tetragonal Mg5CdIr4Ag2 (I4/mmm) by DFT-r2SCAN → theoretical density 10.54 g/cc, mean nearest-neighbor separation 2.696 angstrom, lattice parameter a 4.538 angstrom, lattice parameter c 18.64 angstrom, average nearest-neighbor distance around Mg (CN = 14) 2.937 angstrom, average nearest-neighbor distance around Cd (CN = 14) 2.918 angstrom
PbHfO3 (C2/m) by DFT-HSE06 → theoretical density 9.407 g/cc, mean nearest-neighbor separation 2.086 angstrom, lattice parameter a 11.02 angstrom, unit-cell edge length b 3.993 angstrom, lattice parameter c 7.010 angstrom, conventional unit cell angle β 96.98 deg